Calculated properties

Formula & Symmetry & Case & Functional & Electronic density of states near the Fermi level (within about 0.4 eV) [states/eV per atom] \\
\hline
Nb2W2S5Te3 & Pm & substitutional Ta on the Nb site (4-fold site), 1 in 4 & rVV10 & 0.436 \\